Task: estimate the r²SCAN result for YSc$_{2}$InN$_{4}$ [I$\bar{4}$m2, tetragonal].
Answer: volume 13 Å³ per atom

Q: What does PET-OMAD-S (machine-learned potential) give for CdGa$_{2}$SnSb$_{4}$ [Cm, monoclinic]?
A: The bulk modulus is 42 GPa.

Q: What does PET-OMat-S (machine-learned potential) give for Pb3SnC2 [P-3m1] (remark: doubtful: it relaxed to a cell whose proportions differ from the given one's by over 8%)?
A: The volume is 25 Å³ per atom.

Q: What does PET-OMAD-S (machine-learned potential) give for Ba$_{3}$TiO$_{5}$ [I4/mcm, tetragonal]?
A: The volume is 17 Å³ per atom.